Simulation summary

When the (112) surface plane of ScFeGa5 [P4/mmm] is calculated with r2SCAN, the surface energy per unit area is 1.22 J/m^2.

We ran RPBE on Y2AgCd [P4/mmm] and found that its DFT-RPBE adsorption energy E_ads of O is -2.662 eV.

We ran derived from HSE06, and from the study of doping limits (r²SCAN, against HSE06's band edges) on BeGeN2 [Pna2_1] and found that its width of the Fermi-level window between the doping limits is 2.08 eV.

We ran r2SCAN on UWC2 [Pnma] and found that its shear modulus G is 154 GPa and its Young's modulus is 384 GPa.

We ran r2SCAN on La3As2Se [Immm] and found that its computed band gap is 0.00 eV.

We ran RPA, on RPBE's structures on the (10-11) surface plane of Ba2Pd17 [R-3m] (sites: 1) and found that its O adsorption energy (RPA) is 0.80 eV.

We ran r²SCAN+rVV10 on monoclinic BiScO3 and found that its ρ_calc is 7.40 g/cm^3, its decomposition energy (negative if stable) is 19 meV atom⁻¹ and its cohesion energy is 5.67 eV per atom.

When TaBO4 [I41/amd] is calculated with DD-r²SCANH with spin-orbit coupling, the computed band gap is 5.96 eV.